Simulation summary

Compound	Space group	Method	Result
CsZn2ScBr8	R-3	r2SCAN+rVV10	in-plane (ab) hole effective mass 3.4 m0
WICl3	C2/m	r2SCAN+U+rVV10	hole effective mass along the a axis 2.5 m0; hole effective mass along the b axis 5.1 m0; effective mass of holes along c* 49 m0
TiCrCuS₄	Pnma	r²SCAN	hole effective mass along the a axis 0.47 m0; hole effective mass along the b axis 0.58 m0; effective mass of holes in the c direction 0.80 m0
GaBiCaO₄	Cmcm	r²SCAN	effective mass of holes in the c direction 0.37 m0; hole effective mass along the b axis 2.8 m0; hole effective mass along the a axis 9.2 m0
K3Na3CrBr8	C2/m	r2SCAN+U+rVV10	hole effective mass m_h* at 5° from [100] 4.0 m0; hole effective mass along the b axis 12 m0; hole effective mass at 5° from the c* axis 21 m0
AcSrON	P4/mmm	r²SCAN	in-plane (ab) hole effective mass 0.44 m0; effective mass of holes in the c direction 1.9 m0
ordered Cs₀.₅Rb₀.₅CuS	P2₁/m	r2SCAN+rVV10	hole effective mass along the b axis 0.24 m0; effective mass of holes in the c direction 11 m0
Rb2BaPa2O7	I4/mmm	r²SCAN	in-plane (ab) hole effective mass 3.1 m0; effective mass of holes in the c direction 5.8 m0